Bi3Y4Sb (No. 221)
functional: DFT-PBE
bulk modulus: 56 GPa